Simulation summary

At the BEEF-vdW level, the (100) surface of ScNi2Ge2 (I4/mmm) (7.7 Å film) (remark: doubtful: it includes the strain energy of another functional's geometry) shows a surface energy of 1.50 J/m².